We ran vdW-DF3-opt2 on the Nb2O3(10-11) surface [R-3, #148] (12.5 Å film) and found that its E_vac − E_CBM is 4.33 eV.

We ran TASK on the (11-20) surface of WMoAl2N4 [P3m1] (6.0 Å film) and found that its E_vac − E_CBM is 2.92 eV.